{"compound": "DyNiO3", "space_group": "Pnma", "method": "r²SCAN+U", "Dy 5d partial density of states at the Fermi level per eV per Dy atom": 0.013, "Ni 3d partial density of states at the Fermi level per eV per Ni atom": 0.18, "O 2p partial density of states at the Fermi level per eV per O atom": 0.13}
{"compound": "C6H8CuN10O2", "space_group": "P21/c", "method": "r²SCAN+rVV10", "magnetization [T]": 0.047}
{"compound": "C8H17N3O4S2", "space_group": "P21", "method": "r²SCAN+rVV10", "carbon 2p occupation number per atom": 3.1, "occupied C 2p band centre relative to the VBM [eV]": -4.47, "hydrogen 1s occupation number per atom": 0.7, "occupied H 1s band centre relative to the VBM [eV]": -4.94, "oxygen 2p occupation number per atom": 4.9, "occupied O 2p band centre relative to the VBM [eV]": -2.38}
{"compound": "VNiRhGa", "space_group": "I-4m2", "method": "r2SCAN meta-GGA", "abs. cross section per particle volume (small sphere in water, 400–700 nm) [μm²/μm³]": 8.6, "abs. cross section per particle volume (small sphere in water, 700–1350 nm) [μm²/μm³]": 4.4}
{"compound": "LiPaCS", "space_group": "R-3m", "method": "HSE06 hybrid DFT", "calculated minimum direct band gap [eV]": 1.38, "calculated Eg^SOC [eV]": 1.09, "calculated Eg^dir (with SOC) [eV]": 1.36}
{"compound": "germanium diphosphide", "space_group": "Pa-3", "method": "r2SCAN meta-GGA", "interband ε2 at 3 eV": 23, "interband ε2 at 5 eV": 16}
{"compound": "La2ZnSnBi3", "space_group": "P-4m2", "method": "r²SCAN+rVV10", "450 nm reflectance [%]": 50, "550 nm reflectance [%]": 47, "633 nm reflectance [%]": 43, "650 nm reflectance [%]": 42}
{"compound": "CoAu2Zn5", "space_group": "I4/mmm", "method": "r2SCAN meta-GGA", "Co 3d partial density of states at the Fermi level per eV per Co atom": 0.45, "Au 5d partial density of states at the Fermi level per eV per Au atom": 0.050, "Zn 3d partial density of states at the Fermi level per eV per Zn atom": 0.006}